Calculated properties

beryllium zinc sulfide BeZn₂S₃ (P3m1, #156) | PET-MAD-S 1.6 (machine-learned potential) | formation energy per atom -1.07 eV atom⁻¹
NaCl-type AgCl | GGA-PBEsol | length of lattice vector a 5.447 Å; vs observed: a = 5.545 Å (rock salt, 293 K)
fluorite CdF₂ (111) surface, t_film = 15.6 Å | WC | IP 8.18 eV; vs observed: CdF2 (Fm-3m): ionisation energy 11.7 eV (photoemission threshold, UPS)
cadmium tin sulfide CdSnS₃ (R3m, #160), two-dimensional crystal, 1-layer slab | PBE+D3(BJ) | energy of cleavage 0.48 J m⁻²
hafnium zirconium tin oxide Hf₂ZrSnO₈ (Cm, #8) | r²SCAN | Voigt–Reuss–Hill shear modulus 46.84 GPa | VRH-averaged elastic modulus E 129.7 GPa | mixing enthalpy with respect to C2/m HfZrO₄ and C2/m HfSnO₄ 4.287 meV/atom | Poisson's ratio from the Hill-averaged bulk and shear moduli 0.384 | aggregate compressional wave velocity VP 6.027 km s⁻¹ | polycrystalline transverse sound velocity 2.615 km s⁻¹
Sn₂GeN₄ (P2₁/m, #11) | GGA-PBE (remark: doubtful: it includes the strain energy of another functional's geometry) | formation energy per atom 0.24 eV atom⁻¹
tetragonal HfO₂ (100) surface, t_film = 3.6 Å | SevenNet-0 (machine-learned potential) | E_surf 0.89 J m⁻²
vanadium selenide VSe₂, two-dimensional crystal, +1.5% in-plane biaxial strain | GGA-PBEsol (remark: not the ground state) | length of lattice vector a 3.314 Å | out-of-plane distance between the outermost atoms 3.122 Å
InSbSeTe₂ (R3m, #160), neutral missing Sb atom, 35-atom host supercell | PBE+D3(BJ) | avg. 1NN radial relaxation around the defect (+ outward, − inward) 0.002 Å | maximum displacement of a host atom from its unrelaxed position 0.138 Å
Mg3Sb2P4 (P-43m), neutral Sb vacancy (site 1 of 2), 36-atom cell | r²SCAN | near-Fermi-level density of states (DOS, window half-width ≈ 0.4 eV) 0.200 states/eV per atom
ScInN2 (P3m1), (11-20) surface, 8.9 Å film | B3LYP+D3(BJ)-ATM | IP 5.32 eV
hafnium zirconium tin selenide HfZrSnSe₆ (P3m1, #156), In on the Zr site, substituted fraction x = 1/4 | LDA (remark: doubtful) | net magnetic moment of the simulation cell (spin only) 0.001 μB | maximum local spin moment 0.000 μB
gallium aluminum oxide GaAlO₃ (R3c, #161), (11-20) surface plane, t_film = 7.3 Å | GGA-PBEsol | E_surf 1.79 J m⁻²
rock-salt HfC (Fm-3m), (110) surface, 8.1 Å film | LDA | calculated energy band gap 0.00 eV
ordered Sn₀.₃₇₅Si₀.₆₂₅ (Pmm2, #25) | r²SCAN | calculated occupied-unoccupied gap 0.072 eV
titanium oxide TiO₂, thin (001)-oriented layer, ~9 Å thick | GGA-PBEsol | calculated energy band gap 2.62 eV
scandium aluminum gallium oxide ScAlGa₆O₁₂ (P1, #1) | HSE03 (remark: doubtful: it includes the strain energy of another functional's geometry) | mixing enthalpy with respect to Cm ScGa₃O₆ and Cm AlGa₃O₆ 2.250 meV/atom
ordered Sn₀.₅Ge₀.₅O₂ (010) surface (Cmmm, #65), t_film = 9.8 Å | PBE+D3(BJ) | conduction band minimum below the vacuum level 6.29 eV
Pt-Ag-Cu-Zn compound PtAgCuZn (Pmm2, #25), (110) surface plane, t_film = 4.5 Å | optB86b-vdW (remark: doubtful: it includes the strain energy of another functional's geometry) | E_surf 1.31 J m⁻²
ordered ZnSe₀.₄Te₀.₆ (11-20) surface (R3m, #160), t_film = 4.2 Å | GGA-PBE (remark: doubtful: it includes the strain energy of another functional's geometry) | E_surf 0.16 J m⁻²
ordered Mg₀.₅Zn₀.₅O (11-20) surface (R-3m, #166), t_film = 6.0 Å | r²SCAN+D3(BJ)-ATM | IP 5.03 eV
Ni-Pt compound NiPt (P-6m2, #187), (11-20) surface plane, t_film = 6.7 Å | GGA-PBEsol | net spin moment 0.55 μB/atom
Ga3AlAs3Sb (Cm) | GGA-PBE | calculated energy band gap 0.00 eV
alpha-quartz GeO₂ (0001) surface, t_film = 7.5 Å | LDA (remark: doubtful) | minimum distance between any two atoms 1.718 Å